1. h-BN-like Zn₀.₆₇Mg₀.₃₃O with 8.33% In and 4.17% compensating vacancies on the cation sublattice, constrained to be planar, zero pressure, one Zn₂₆Mg₁₆In₄O₄₈ SQS: r2SCAN meta-GGA (remark: not checked against measurements) unit-cell parameter a 3.482 angstrom, lattice constant c 4.365 angstrom
2. polar orthorhombic HfO₂ (space group Pca2_1) with 9.38% of the cations replaced by Y and 9.38% by V, zero pressure, one Hf₂₆Y₃V₃O₆₄ SQS: r2SCAN+rVV10 (remark: not checked against measurements) unit-cell parameter a 5.301 angstrom, cell parameter b 5.017 angstrom, lattice constant c 5.068 angstrom
3. Mg-substituted BeO in the layered hexagonal phase, kept flat, with Mg at 25% cation-site occupancy, zero pressure, one Be₃₆Mg₁₂O₄₈ SQS: r2SCAN+rVV10 (remark: not checked against measurements) unit-cell parameter a 2.869 angstrom, lattice constant c 4.715 angstrom
4. zinc blende AlN with Be on 8.33% of the cation sites and Si on 8.33% of the cation sites, stress-free, one quasi-random Al40Be4Si4N48 cell: r2SCAN+rVV10 (remark: not checked against measurements) unit-cell parameter a 4.319 angstrom